r²SCAN predicts that the I_As defect in cubic boron arsenide (remark: this charge state isn't settled) has a Bader charge on I for defect charge state q = 0 of 0.00 e.